DFT results

PET-OMAD-S (machine-learned potential) predicts that ordered CaGa₀.₅Al₀.₅ (#63) has a bulk modulus of 41 GPa.
SevenNet-0 (machine-learned potential) predicts that AgGeSeF (P4/nmm) (remark: without LO-TO splitting) has an ω_max(Γ) of 269 cm^-1.